DFT results

1. MgHf2Ag intermetallic in P4mm, tetragonal: DFT-r2SCAN field gradient Vzz (Mg) -0.32 ×10²¹ V/m², field gradient's asymmetry (Mg) 0.00, quadrupole coupling size (Mg) 1.54 MHz, highest NQR line (Mg) 0.463 MHz, field gradient Vzz (Ag) -0.90 ×10²¹ V/m², field gradient's asymmetry (Ag) 0.00
2. SrPuCl4 in C2/c: r²SCAN+U field gradient Vzz (Sr) 2.83 ×10²¹ V/m², field gradient's asymmetry (Sr) 0.24, quadrupole coupling size (Sr) 20.9 MHz, highest NQR line (Sr) 3.46 MHz